1. AlBAs2 (R3m, no. 160): PBE lattice parameter along the a axis 3.718 Å, cell length c 18.74 Å, density 4.166 g/cm³, mean nearest-neighbor separation 2.199 Å, minimum nearest-neighbour distance 2.087 Å
2. B2AsSb (R3m, no. 160): PBEsol lattice parameter along the a axis 3.546 Å, cell length c 17.41 Å, density 5.738 g/cm³, mean nearest-neighbor separation 2.116 Å, minimum nearest-neighbour distance 2.055 Å
3. NiCo2Fe3 (Cmmm, no. 65): PBE lattice parameter along the a axis 3.895 Å, b-axis lattice constant 11.70 Å, cell length c 3.022 Å, density 8.299 g/cm³, mean nearest-neighbor separation 2.455 Å, minimum nearest-neighbour distance 2.445 Å
4. GaBNP (P-6m2, no. 187), C incorporated on the N sublattice, 1 in 9: PBE+D3(BJ) lattice parameter along the a axis 3.210 Å, cell length c 6.692 Å, average nearest-neighbor distance at the 3-coordinate dopant site 1.902 Å, relative change in mean atomic volume 0.280 %